Computed values

Within EAM (force field), orthorhombic AlCu2Co (Immm, No. 71) (+0.75% equibiaxial strain in (001)) is found to have an E_strained − E_unstrained of 0.927 meV atom⁻¹ and a mean biaxial stress (tension positive) of 1.530 GPa. Within PBEsol, a nanosheet of NbNaCl6 (ε_biax = -3% in plane) (remark: doubtful) is found to have an E_strained − E_unstrained of 2.190 meV atom⁻¹. Within PBE, RbC8 (P6/mmm) (-2% biaxial strain in the (0001) plane) (remark: doubtful) is found to have an E_strained − E_unstrained of 22.60 meV atom⁻¹. Within PBEsol, rhombohedral Al2GaInP4 (R3m, No. 160) (-1% equibiaxial strain in (0001)) is found to have an E_strained − E_unstrained of 2.352 meV atom⁻¹ and a mean biaxial stress (tension positive) of -1.771 GPa. Pb2AlNbO6 (P4/mmm) (+2% biaxial strain in the (001) plane, other dimensions held) was studied in MACE-MPA-0 (machine-learned potential), where its E_strained − E_unstrained equals 11.93 meV atom⁻¹ and its mean biaxial stress (tension positive) equals 7.086 GPa. Within PET-OMat-S (machine-learned potential), trigonal Ni2CoSi6 (P-3m1, No. 164) ((0001) biaxial strain, ε_∥ = -4.5%, ε_⊥ = 0) is found to have an E_strained − E_unstrained of 66.66 meV atom⁻¹ and a mean biaxial stress (tension positive) of -20.31 GPa. Within rSCAN, rutile TiO2 (P42/mnm) (-1% uniaxial strain along [001]) is found to have an E_strained − E_unstrained of 1.525 meV atom⁻¹ and a σ_uniaxial (tensile > 0) of -4.193 GPa. oldhamite (CaS) (uniaxial strain ε = -1% along [001]) was studied in PBE, where its E_strained − E_unstrained equals 0.943 meV atom⁻¹ and its σ_uniaxial (tensile > 0) equals -1.232 GPa. Within PBEsol, rock-salt RbCl (Fm-3m) (+3% biaxial strain in the (001) plane) is found to have an E_strained − E_unstrained of 6.825 meV atom⁻¹ and a mean biaxial stress (tension positive) of 1.024 GPa. Within HSEsol, Pt3S4Se2 (P-3m1) (+1.5% biaxial strain in the (0001) plane) (remark: doubtful: it includes the strain energy of another functional's geometry) is found to have an E_strained − E_unstrained of 27.09 meV atom⁻¹. Within LDA, Ga2AlN3 (Immm) (-1% uniaxial strain along [100]) is found to have an E_strained − E_unstrained of 1.308 meV atom⁻¹ and a σ_uniaxial (tensile > 0) of -4.767 GPa. Within PET-MAD-S 1.6 (machine-learned potential), cubic CaF2 (Fm-3m, No. 225) (-1% equibiaxial strain in (111)) is found to have an E_strained − E_unstrained of 1.005 meV atom⁻¹ and a mean biaxial stress (tension positive) of -1.261 GPa. hexagonal ZrSiO4 (P63mc, No. 186) (+2% equibiaxial strain in (0001)) was studied in SevenNet-0 (machine-learned potential), where its E_strained − E_unstrained equals 6.936 meV atom⁻¹ and its mean biaxial stress (tension positive) equals 2.365 GPa. rhombohedral Al5As4Sb (R3m, No. 160) (ε = +1.6% along [0001], all other strain components zero) was studied in GFN1-xTB (tight binding), where its E_strained − E_unstrained equals 2.090 meV atom⁻¹ and its σ_uniaxial (tensile > 0) equals 1.807 GPa. hexagonal MgS (P63mc, No. 186) ((0001) biaxial strain, ε_∥ = +3%, ε_⊥ = 0) was studied in PET-MAD-S 1.6 (machine-learned potential), where its E_strained − E_unstrained equals 16.51 meV atom⁻¹ and its mean biaxial stress (tension positive) equals 3.674 GPa. orthorhombic AlGa2As3 (Imm2, No. 44) (uniaxial strain ε = +0.8% along [010]) was studied in PBEsol+D3(BJ), where its E_strained − E_unstrained equals 0.482 meV atom⁻¹ and its σ_uniaxial (tensile > 0) equals 0.881 GPa.